DFT results

When La5Sb3 [#193] is calculated with DFT (r2SCAN) (remark: the magnetic order is undecided), the net magnetic moment is 0.22 μB/atom.

When MgGa2Se4 [#82] (temperature: 300) is calculated with Boltzmann equation in PET-MAD, on a structure that the potential relaxed and DFT didn't, the share of the lattice thermal conductivity that is tunnelling between modes at 300 K by the Boltzmann equation in a learned potential is 1.00 %, the share of the heat-carrying phonons' scattering that is by four-phonon collisions at 300 K by the Boltzmann equation in a learned potential is 7.0 %, the free path beyond which half of the heat is carried at 300 K by the Boltzmann equation in a learned potential is 87.7 nm, the lattice thermal conductivity along a at 300 K by the Boltzmann equation in a learned potential is 6.39 W/(m K), the lattice thermal conductivity along b at 300 K by the Boltzmann equation in a learned potential is 6.39 W/(m K) and the lattice thermal conductivity along c at 300 K by the Boltzmann equation in a learned potential is 9.28 W/(m K).

We ran rev-vdW-DF2 on Cs2Rb2O [#55] and found that its volume is 55.9 Å³/atom.

We ran r²SCAN+rVV10 on Mg2Sn2AsP3 [#5] and found that its bulk modulus is 62 GPa.

We ran HSE06 with spin-orbit coupling where it matters, averaged at 300 K, over all directions on BiAl2S4 [#126] and found that its mean hole mass in HSE06 is 1.42 mₑ.

When MgSnAsP [#24] is calculated with hybrid DFT (HSE06), the theoretical least direct gap is 1.67 eV and the theoretical band gap with spin-orbit coupling is 1.61 eV.

We ran r²SCAN, harmonic on MnNi5As [#123] and found that its top of the phonon spectrum by r2SCAN is 332 cm⁻¹, its lowest phonon among the waves that double the cell (negative if imaginary) by r2SCAN is 78 cm⁻¹, its ratio of the lowest phonon gap's upper edge to its lower (1 if there is no gap) by r2SCAN is 1 and its harmonic heat capacity per volume at 298 K by r2SCAN is 3.172 MJ/(m³·K).

When CuAlSeS [Cc] (temperature: 600, carriers: holes, doping: 19) is calculated with DFT (r2SCAN), the mobility of holes at 600 K by AMSET along the second-best axis is 8 cm²/(V s), the share of polar phonons in the pure crystal's scattering of holes at 600 K is 96 %, the rate at which polar phonons scatter holes in the pure crystal at 600 K is 115.0 per ps, the mobility with 10¹⁹ holes per cm³ at 600 K by AMSET is 7 cm²/(V s), the conductivity with 10¹⁹ holes per cm³ at 600 K by AMSET is 12 S/cm and the peak power factor with holes at 600 K by AMSET along the best axis is 9.5 μW/(cm K²).

When Y2CuGe4O12 (111) [#2] is calculated with DFT (r2SCAN), the surface energy is 0.83 J/m2.

We ran DFT (r2SCAN) on Pd7Au [#225] and found that its formation energy is -0.02 eV/atom.

We ran DFT (r2SCAN) on Ta2Te4O13 [#7] and found that its formation energy is -1.81 eV/atom.

When CuAlTe2 [I-42d] is calculated with PBEsol, with HSE06's band energies, the weighted hole mobility, the mobility times the density-of-states mass to the power 3/2 is 120 cm²/(V s) and the hole mobility in the basal plane, where the crystal is tetragonal, trigonal or hexagonal is 310 cm²/(V s).

When chalcopyrite AgGaS2 [#122] is calculated with PBEsol, with HSE06's band energies, the weighted electron mobility, the mobility times the density-of-states mass to the power 3/2 is 42 cm²/(V s) and the electron mobility along c is 510 cm²/(V s).

When SrFeIrO6 [#149] is calculated with DFT (r2SCAN), the free path beyond which half of the heat is carried at 300 K by the Boltzmann equation in r2SCAN is 25.1 nm and the share of the heat-carrying phonons' scattering that is by four-phonon collisions at 300 K by the Boltzmann equation in r2SCAN is 6.0 %.

We ran HSE06+D3 on Bi2S3 [#166] and found that its net magnetic moment is 0.00 μB/atom.

When CaYAl4 [#216] is calculated with G0W0@r²SCAN, the lifetime of electrons at 2 eV by G0W0 is 6.4 fs, the inelastic mean free path of electrons at 2 eV by G0W0 is 2.3 nm, the inelastic mean free path of electrons at 5 eV by G0W0 is 0.7 nm, the lifetime of holes at 2 eV by G0W0 is 5.4 fs and the inelastic mean free path of holes at 2 eV by G0W0 is 2.9 nm.

In experiments on HfO2 (phase not stated), the band gap is 6.0 eV. When cotunnite HfO2 [Pnma] is calculated with hybrid DFT (HSE06), the theoretical band gap is 4.98 eV.

We ran G0W0@r²SCAN on Ti8O13 [R-3] (start: r²SCAN) and found that its least direct gap by G0W0 from r2SCAN is 0.57 eV and its excess of the least direct gap over the band gap by G0W0 from r2SCAN is 0.08 eV.

When V8O [#136] (temperature: 300) is calculated with Boltzmann equation in PET-MAD, on a structure that the potential relaxed and DFT didn't, the mean width of the phonons, as a share of their frequency, at 300 K by the Boltzmann equation in a learned potential is 0.68 %, the share of the lattice thermal conductivity that is tunnelling between modes at 300 K by the Boltzmann equation in a learned potential is 1.51 %, the share of the heat-carrying phonons' scattering that is by four-phonon collisions at 300 K by the Boltzmann equation in a learned potential is 6.0 % and the free path beyond which half of the heat is carried at 300 K by the Boltzmann equation in a learned potential is 40.2 nm.

We ran r²SCAN+rVV10 on Cu2HgSnTe2Se2 [#5] (remark: without scattering by electrons) and found that its lattice thermal conductivity along a at 300 K by the Boltzmann equation in r2SCAN is 1.63 W/(m K), its lattice thermal conductivity along b at 300 K by the Boltzmann equation in r2SCAN is 2.07 W/(m K), its lattice thermal conductivity along c at 300 K by the Boltzmann equation in r2SCAN is 1.97 W/(m K), its mean lattice thermal conductivity with one isotope of each element at 300 K by the Boltzmann equation in r2SCAN is 1.84 W/(m K) and its lattice thermal conductivity in its best direction at 300 K by the Boltzmann equation in r2SCAN is 2.07 W/(m K).

When ScMn2 [#63] is calculated with Meep, on r²SCAN, the contrast of the mask's dense lines is 93.7 % and the mask's difference in best focus between two pitches is 13.4 nm.

When K3SbO4 [P2/c] is calculated with hybrid DFT (HSE06), the theoretical band gap is 3.83 eV.

When CaInO(BO3) [Pnma] is calculated with DFT (r2SCAN), the electronic permittivity is 3.28, the lowest optical vibration at Γ is 57 cm⁻¹ and the highest vibration at Γ, with the longitudinal shift is 1366 cm⁻¹.

When Sc2(CN2)3 [#167] is calculated with Boltzmann equation in r²SCAN, the share of the lattice thermal conductivity that is tunnelling between modes at 300 K by the Boltzmann equation in r2SCAN is 9.68 %, the ratio of the best direction's lattice thermal conductivity to the worst's at 300 K by the Boltzmann equation in r2SCAN is 1.64, the lattice thermal conductivity in its worst direction at 300 K by the Boltzmann equation in r2SCAN is 4.06 W/(m K), the mean width of the phonons, as a share of their frequency, in r2SCAN at 300 K is 2.2 % and the mean lattice thermal conductivity in r2SCAN at 300 K is 4.94 W/(m K).

We ran r²SCAN, at 300 K with vibrations on CaRh5As2 [Immm] and found that its volume at 300 K with vibrations by r2SCAN is 16.52 Å³ per atom.

We ran r²SCAN+rVV10 on CdZn4Se5 [#119] and found that its lattice thermal conductivity in its best direction at 300 K by the Boltzmann equation in r2SCAN is 8.13 W/(m K).

When MgGeAs2 [I-42d] is calculated with r²SCAN+rVV10, the lattice thermal conductivity in its best direction at 300 K by the Boltzmann equation in r2SCAN is 15.96 W/(m K).

When Ta2NbB2 (111) [#127] is calculated with DFT (r2SCAN), the surface energy is 3.30 J/m2.

When BeCdSn2P4 [#82] is calculated with r²SCAN+rVV10, the volume is 22.3 Å³/atom.

We ran r²SCAN, for the best-conducting or the mean polarisation on Ca2ZnGa3 [#8] (remark: above a zero of ε1 at 0.83 eV that is too damped to count) and found that its energy of the lowest plasmon for the best-conducting or the mean polarisation is 13.10 eV.

We ran a device simulation on DFT inputs on InGeTe3 [#148] (wavelength: 980, thickness: 1500, diameter: 20, bias: 2, gap: HSE06, bands: hse06, hole mobility: 45) (remark: with an input set by hand) and found that its mobility of holes in the photodiode is 45.0 cm²/(V s).

We ran DFT (r2SCAN) on Mg2Pd3Sb [#164] and found that its width of the hyperbolic range of photon energy is 0.00 eV, its chroma C* is 3, its lightness L* is 75.5, its redness a* is 0.00, its yellowness b* is 3 and its least plasma energy over polarisations is 5.88 eV.